First-principles data

2H-SiC, +2.4% biaxial strain parallel to (10-10), zero out-of-plane strain / AM05 / harmonic average of the effective mass of holes over crystal directions: 0.657 m_0 / E(ε) − E(0): 20.66 meV per atom / mean in-plane stress σ∥ (positive = tensile): 12.51 GPa [observed: unstrained SiC (4H, P63mc): hole mass = 1 m_e (density-of-states)]
ordered W0.5Mo0.5S1.75Se0.25 (space group P3m1), +2% biaxial strain parallel to (0001), zero out-of-plane strain / PBE+D3(BJ) (remark: doubtful: the gap is so narrow that the bands may be inverted) / electron effective mass m*: 0.61 m_0
ordered Sn0.5Si0.5C (space group P-4m2), under biaxial strain of +1.5% in the (110) plane / PBE+D3 (remark: doubtful) / E(ε) − E(0): 5.500 meV per atom / mean in-plane stress σ∥ (positive = tensile): 4.429 GPa
HfZrO4 (space group P-4m2) / GW (G0W0 from PBEsol) / calculated direct band gap: 6.053 eV